DFT results

[SCAN+rVV10] Hg2I4BrCl (space group P1, No. 1): ΔH_f = -0.55 eV/atom
[PET-MAD-S 1.6 (machine-learned potential)] In3Ga3AlAs7 (space group R3m, No. 160): ΔH_f = -0.41 eV/atom
[HSE06] YCuRh2C (space group P4/mmm, No. 123) (remark: doubtful: it includes the strain energy of another functional's geometry): ΔH_f = -0.37 eV/atom
[LDA] ZrSSe (space group P21/m, No. 11): ΔH_f = -1.53 eV/atom
[r2SCAN+D3(BJ)-ATM] Sc3Al3P2O6 (space group C2/m): ΔH_f = -2.58 eV/atom
[r2SCAN+SOC] Hg4ZnS2Se3 (space group Imm2, No. 44): ΔH_f = -0.39 eV/atom
[PBEsol] Ag2SnSb (space group R-3m, No. 166): ΔH_f = 0.13 eV/atom
[MS-B86bl] LuScSe2 (space group R-3m, No. 166): ΔH_f = -1.54 eV/atom
[PBEsol] MoZn (space group P21/m): ΔH_f = 0.06 eV/atom
[PBEsol] SrZn2P2 (space group I4/mmm): ΔH_f = -0.63 eV/atom
[vdW-DF3-opt1] CsCaLaCl6 (space group P312): ΔH_f = -2.52 eV/atom
[LDA] Tl2TeSeO6F2 (space group Pm, No. 6) (remark: doubtful: it includes the strain energy of another functional's geometry): ΔH_f = -1.23 eV/atom
[PBEsol] SnPt3O8 (space group C2/m, No. 12): ΔH_f = -0.88 eV/atom
[PBEsol+D3(BJ)] Rb3K3Hg3Te2Se (space group Imm2, No. 44): ΔH_f = -0.80 eV/atom
[AM05] In2AlGaP2Sb2 (space group Pm, No. 6): ΔH_f = -0.15 eV/atom
[HSE06] Sc2PdAl3 (space group R-3m): ΔH_f = -0.79 eV/atom
[HSE06] PtAl7 (space group Fmmm, No. 69) (remark: doubtful: it includes the strain energy of another functional's geometry): ΔH_f = -0.28 eV/atom
[LDA] LuGe2NbO8 (space group I-4, No. 82) (remark: doubtful: it includes the strain energy of another functional's geometry): ΔH_f = -2.71 eV/atom
[MACE-MPA-0 (machine-learned potential)] WFe3 (space group Pm-3m, No. 221): ΔH_f = 0.06 eV/atom
[vdW-DF3-opt2] SrMgZn (space group P4/nmm, No. 129): ΔH_f = -0.20 eV/atom
[SevenNet-0 (machine-learned potential)] A15 Nb3Ga (space group Pm-3n, No. 223): ΔH_f = -0.19 eV/atom
[r2SCAN] Ga7P4Sb3 (space group R3m, No. 160): ΔH_f = -0.31 eV/atom
[rVV10] CaAl2S4 (space group R-3m, No. 166): ΔH_f = -1.50 eV/atom
[PBEsol] Li2HfZnIn2 (space group I4mm, No. 107): ΔH_f = -0.24 eV/atom